RPBE ΔSCF on r2SCAN+rVV10 geometries gives a surface Co atom (bonded to 9 Co, and to Br of the adsorbate; 0.1 Å above the adsorbate-free surface's top heavy atom; one of 3 alike) beside reacted HBr (split into Br (on Co) and H (on Co)) on clean Co(0001) (coverage 1.19 per nm²) (remark: other products may be lower; about the mean of a spin-split line) a Co 2p3/2 binding energy shift relative to the substrate peak of -0.20 eV. PBEsol ΔSCF on r2SCAN+rVV10 geometries predicts that a surface Co atom (bonded to 7 Si, and to Cl of the adsorbate; 0.5 Å below the adsorbate-free surface's top heavy atom; one of 2 alike) beside reacted Cl2 (split into 2 × Cl (on Co and Si)) on clean CoSi2(111) surface with Si–Co–Si trilayer termination (coverage 0.91 per nm²) (remark: its lab check passed, but had no case like this; other products may be lower) has a Co 2p3/2 binding energy shift relative to the substrate peak of -0.29 eV.